Simulation summary

PBEsol gives a (11-20)-oriented surface of NiCo3Fe3 (R3m) (6.2 Å slab) a WF of 4.4 eV.
optB88-vdW gives the (100) surface of V5Ru2 (C2/m) (4.6 Å film) a WF of 4.3 eV.
HSEsol gives a slab cut parallel to the (001) plane of Zr3As2 (~10 Å thick) a WF of 4.0 eV.
MS1 predicts that a (101)-oriented surface of Z phase (CrNbN) (11.1 Å slab) has a WF of 4.1 eV.
PBEsol gives a (100)-oriented surface of ZnAuNi2 (I-4m2) (3.7 Å slab) a WF of 4.8 eV.
HSE12s+SOC predicts that the (100) surface of ZrIr2In (I4/mmm) (4.3 Å film) has a WF of 4.0 eV.
HSE12 predicts that the (010) surface of Sn5BiSe6 (C2/m) (12.4 Å film) has a WF of 3.6 eV.
LDA gives a (101)-oriented surface of In5NiRh4 (P4/mmm) (9.2 Å slab) a WF of 4.3 eV.
r²SCAN predicts that a (100)-oriented surface of Cu3Rh (I4/mmm) (3.7 Å slab) has a WF of 4.8 eV.
PBEsol predicts that a (10-10)-oriented surface of RhGe4 (P3_121) (14.3 Å slab) has a WF of 4.5 eV.
PBEsol gives a (11-20)-oriented surface of GaMg3 (P-6m2) (9.5 Å slab) a WF of 3.5 eV.
vdW-DF2 gives a (110)-oriented surface of ordered LaP0.2Sb0.8 (I4/mmm) (12.7 Å slab) a WF of 4.1 eV.